Ti3VC2N2 (R-3m) / DFT-PBEsol / E_f: -1.36 eV/atom
Hg3AuSr4 (Pmm2) / vdW-DF2 / E_f: -0.78 eV/atom
In2Cu2Au2TiHf (I-4) / DFT (r2SCAN) / E_f: -0.15 eV/atom
PdS2Br6 (P-1) / PET-MAD-S 1.6 (machine-learned potential) (remark: doubtful: it includes the strain energy of another functional's geometry) / E_f: -0.31 eV/atom
Sn7SSe5Te (R3m) / vdW-DF2 (remark: doubtful: it includes the strain energy of another functional's geometry) / E_f: -0.43 eV/atom
GaVO4 (gallium vanadate) (P2/c) / DFT (r2SCAN) / E_f: -2.33 eV/atom
GaInB2P4 (C2), ordered variant in C2 / TM (remark: doubtful: it includes the strain energy of another functional's geometry) / E_f: -0.01 eV/atom
Cu2Co3Ti2 (R3m) / SevenNet-l3i5 (machine-learned potential) / E_f: 0.04 eV/atom
Sr2HfSbO6 (P21/c) / DFT (r2SCAN) / E_f: -2.92 eV/atom
Nb2TiSi3Ge3 (C2) / DFT (r2SCAN) / E_f: -0.43 eV/atom
IrFe6Si (R-3m) / DFT (r2SCAN) / E_f: -0.15 eV/atom
Hf4Zn3MgN8 (C2) / DFT-PBEsol / E_f: -1.11 eV/atom
PtZr3Hf3Sb2 (P-62m) / PET-OMat-S (machine-learned potential) / E_f: -0.68 eV/atom
ZrTi2VC4 (C2/m) / DFT-PBEsol / E_f: -0.77 eV/atom
AlGa6N2As5 (Cm) / DFT (LDA) (remark: doubtful: it includes the strain energy of another functional's geometry) / E_f: -0.36 eV/atom
GaPdCr6 (Pm-3) / DFT (r2SCAN) (remark: doubtful: a missing or small moment may come from starting with too little spin, or none) / E_f: 0.30 eV/atom
In2Pd5Sc (I4/mmm) / PET-OMat-S (machine-learned potential) / E_f: -0.65 eV/atom
Ir2YGeP (I4mm) / MACE-MPA-0 (machine-learned potential) / E_f: -0.89 eV/atom
wolframite-type nickel molybdate / AM05 (remark: doubtful: it includes the strain energy of another functional's geometry) / E_f: -1.54 eV/atom [expt.: NiMoO4 (C2/m): formation enthalpy -251.3 kcal/mol (298 K)]
CoIrMn6 (P4/mmm) / DFT (r2SCAN) / E_f: 0.38 eV/atom
Al4Ti3Ru (P4/mmm) / TM / E_f: -0.43 eV/atom
Ni3PtCo2Fe4 (Amm2) / PET-OMat-S (machine-learned potential) / E_f: -0.06 eV/atom
Pd8Pt4ScZr3 (I4/mmm) / GAM / E_f: -0.79 eV/atom
Al3AuRh2Hf3 (P-62m) / DFT (r2SCAN) / E_f: -0.83 eV/atom